First-principles data

Crystal; Space group; System; Theory; Remark; Result
LaY5As3P3; Cm; -; AM05; -; density of states N(E) averaged over approximately EF ± 0.4 eV 0.136 states/eV per atom
HgZnTe2(100); Pmn21; film 4.4 angstroms in thickness; HISS+SOC; -; ionization potential (IP) 5.83 eV
CdZnS2(110); Pmn21; film 3.4 angstroms in thickness; r²SCAN+rVV10+SOC; doubtful: it includes the strain energy of another functional's geometry; surface energy σ 0.44 J/m²
Ag2CuSnS4; I-4; neutral interstitial tin, 32-atom simulation cell; r²SCAN; -; density of states N(E) averaged over approximately EF ± 0.4 eV 0.334 states/eV per atom